DFT results

At the PBE level, Zr3Si3N8 (space group Pm) (remark: doubtful) shows a directionally averaged hole effective mass (harmonic mean) of 1.695 m₀.

According to TASK, ordered BeCdSe₁.₅Te₀.₅ (space group P3m1) has a directionally averaged hole effective mass (harmonic mean) of 0.434 m₀.

According to PBE, InGa3N4 (space group P3m1) (-1.6% uniaxial strain along [0001]) has a directionally averaged hole effective mass (harmonic mean) of 0.474 m₀, a ΔE vs. the undeformed cell of 3.107 meV per atom and a stress along the uniaxial loading direction (positive for tension) of -4.605 GPa.

According to AM05, Zr3N2O3 (space group Cmc21) (remark: doubtful) has a directionally averaged hole effective mass (harmonic mean) of 1.756 m₀.

According to PBEsol, LaBiV₂O₈ (space group I-4m2) has a directionally averaged hole effective mass (harmonic mean) of 1.545 m₀.

According to r2SCAN, PbVO3 (space group P4mm) (remark: doubtful) has a directionally averaged hole effective mass (harmonic mean) of 6.726 m₀.

According to PBE+D3(BJ), CdI2-type MgI2 (space group P-3m1) (+1.2% biaxial strain in the (0001) plane) has a directionally averaged hole effective mass (harmonic mean) of 0.608 m₀, a ΔE vs. the undeformed cell of 1.671 meV per atom and a ⟨σ∥⟩ (tension positive) of 0.676 GPa.

At the PW91 level, K₂CdSe₂O₆ (space group R-3m) shows a directionally averaged hole effective mass (harmonic mean) of 5.804 m₀.